[r2SCAN+rVV10 with HSE06 band edges] potassium magnesium fluoride (110)/copper indium sulfide (110) heterojunction: VBO (KMgF3 − CuInS2) = -5.44 eV, CBO (KMgF3 − CuInS2) = 3.17 eV
[r2SCAN+rVV10] cubic zirconia(111) on zinc fluoride (100): ideal work of separation (W_sep) = 1.57 J m⁻², shortest nearest-neighbor distance across the interface = 1.91 Å, interfacial dipole energy = -0.840 eV
[HSE06] SrS3 (P-421m): computed direct band gap = 2.58 eV, computed energy gap including spin-orbit interaction = 2.58 eV
[a dielectric-dependent hybrid+SOC] LaGa0.5Sc0.5O3/YLuO3 on BaTiO3(001) (remark: this method failed a lab check: barrier for electrons): CBO (YLuO3 − LaGa0.5Sc0.5O3) = 0.337 eV